wurtzite AlN [P63mc], Hf on Al's site next to a vacancy of N, charge 0, spin 1, about Cs symmetry, nucleus: Al with 4 N at 1.89 to 1.93 Å, 4.82 Å from the atom with the most spin by PBEsol on HSE06 geometries => ²⁷Al C_Q 3.97 MHz, spin density integrated over the atom's Voronoi cell 0.008 electrons
α-Al₂O₃ [R-3c], gold interstitial, charge 0, spin 1/2, about C1 symmetry, nucleus: Al with 5 O at 1.79 to 1.95 Å, 2.28 Å from the atom with the most spin by DD-PBE0 on HSE06 geometries (remark: this charge is never the stable one) => ²⁷Al C_Q -9.17 MHz, spin density integrated over the atom's Voronoi cell 0.060 electrons